First-principles data

Formula & System & Theory & Shortest B-N distance to the leaving ligand in the reactant [Å] & Longest B-N distance to the leaving ligand in the reactant [Å] & Total Wiberg-Mayer bond order to the leaving ligand & Bader charge on the leaving ligand in the reactant [e] & Electronic dissociation energy to unrelaxed fragments [kJ/mol] \\
\hline
gas-phase reaction BCl2(iPr-amd) → BCl2 + iPr-amd & iPr-amd: N,N'-diisopropylacetamidinato & PBE0-D3(BJ) & 1.570 & 1.573 & 1.53 & -0.67 & 658 \\